Computed values

Calculations on Ti₂Ni₂Cu₂InGa (P-4m2, #115) with r²SCAN yield a formation energy of -0.35 eV/atom. Calculations on Hf₂CoCu₃Al₂ (P3m1, #156) with r²SCAN yield a formation energy of -0.37 eV/atom.